DFT results

With transition-state theory on optB88-vdW//r2SCAN+rVV10, we obtain for H2O adsorbed on a full inhibitor layer of 3-hexyne (bound by hexyne → C6H9* + ½ H2; 3.0 per nm²) on bare Pt(111) (1.67 nm² cell) (remark: r2SCAN+rVV10 missed its lab check on layers' densities and losses) a Arrhenius activation energy of molecular desorption (250 °C) of 0.17 eV, a log10 of the rate constant of molecular desorption in s⁻¹ (150 °C) of 11.7, a log10 of the rate constant of molecular desorption in s⁻¹ (250 °C) of 12.1, a log10 of the rate constant of molecular desorption in s⁻¹ (350 °C) of 12.4 and a log10 of the rate constant of molecular desorption in s⁻¹ (450 °C) of 12.5. With transition-state theory on rev-vdW-DF2//r2SCAN+rVV10, we obtain for dicarbonyl(cyclopentadienyl)cobalt adsorbed on bare Co(0001) (0.84 nm² cell) (remark: this method missed its lab check on desorption) a Arrhenius activation energy of molecular desorption (250 °C) of 2.51 eV, a log10 of the rate constant of molecular desorption in s⁻¹ (150 °C) of -11.1, a log10 of the rate constant of molecular desorption in s⁻¹ (250 °C) of -5.3, a log10 of the rate constant of molecular desorption in s⁻¹ (350 °C) of -1.5 and a log10 of the rate constant of molecular desorption in s⁻¹ (450 °C) of 1.3.